Simulation summary

When the orthorhombic CrVO4 (110) surface [Cmcm] (film thickness 9.3 Å) is calculated with PET-OMat-S (machine-learned potential), the surface energy σ is 1.64 J/m2. Experimentally, Si3N4 (phase not stated) has a mean surface energy of 1.8 J/m² (powder, clean, not oxidised). When the beta-Si3N4 (0001) surface (film thickness 7.3 Å) is calculated with PET-MAD-S 1.6+D3(BJ) (machine-learned potential), the surface energy σ is 3.24 J/m2. When the (11-20) surface of MgSnCTe [R3m] (5.8 Å film) is calculated with DFT-PBE, the surface energy σ is 0.12 J/m2. We ran DFT-PBEsol on the Ga1 In1 O3 (10-11) surface [R-3] (film thickness 8.6 Å) and found that its surface energy σ is 1.65 J/m2. We ran DFT-PBEsol on the Mg1 O6 V2 (010) surface [C2/m] (film thickness 5.2 Å) and found that its surface energy σ is 0.41 J/m2. When the C1 Si7 (010) surface [Cm] (film thickness 3.6 Å) is calculated with WC (remark: doubtful: it includes the strain energy of another functional's geometry), the surface energy σ is 1.04 J/m2. When the Hf1 N2 Zr1 (11-20) surface [P-6m2] (film thickness 7.9 Å) is calculated with DFT-PBE (remark: doubtful: it includes the strain energy of another functional's geometry), the surface energy σ is 2.53 J/m2. When Au (fcc, Fm-3m) is measured, the mean surface energy is 1.4 J/m² (solid surface tension). When the hcp Au (0001) surface (film thickness 21.9 Å) is calculated with DFT-r2SCAN (remark: doubtful: it includes the strain energy of another functional's geometry), the surface energy σ is 0.80 J/m2. We ran PET-MAD-S 1.6 (machine-learned potential) on the (100) surface of CuGaS2 [Pmn21] (7.5 Å film) and found that its surface energy σ is 0.40 J/m2. We ran DFT (LDA) on the (100) surface of Y2Sc2InN5 [C2/m] (9.5 Å film) (remark: doubtful: it includes the strain energy of another functional's geometry) and found that its surface energy σ is 3.22 J/m2. We ran DFT-PBE on the Ga1 Hf1 (11-20) surface [P-6m2] (film thickness 9.4 Å) and found that its surface energy σ is 1.32 J/m2. When the Al3 Ni1 (11-20) surface [R-3m] (film thickness 8.4 Å) is calculated with vdW-DF-cx (remark: doubtful: it includes the strain energy of another functional's geometry), the surface energy σ is 1.58 J/m2.